First-principles data

monoclinic In$_{3}$Rh$_{2}$Ca$_{2}$ [C2/m] by r2SCAN meta-GGA → average Bader volume of Ca 14.5 Å³, average Bader volume of Rh 26.1 Å³, average Bader volume of In 24.8 Å³
tetragonal Rh$_{4}$ScY$_{2}$Ge$_{3}$ [P$\bar{4}$m2] by r2SCAN meta-GGA → average Bader volume of Y 15.6 Å³, average Bader volume of Sc 10.8 Å³, average Bader volume of Rh 21.5 Å³, average Bader volume of Ge 17.6 Å³
orthorhombic RuNiMg$_{2}$Ge$_{2}$ [Ibam] by r2SCAN meta-GGA → average Bader volume of Mg 6.4 Å³, average Bader volume of Ni 14.7 Å³, average Bader volume of Ru 19.9 Å³, average Bader volume of Ge 25.6 Å³
monoclinic Ca$_{2}$SiO$_{4}$ [C2/c] by r2SCAN meta-GGA → average Bader volume of Ca 12.2 Å³, average Bader volume of Si 2.9 Å³, average Bader volume of O 16.8 Å³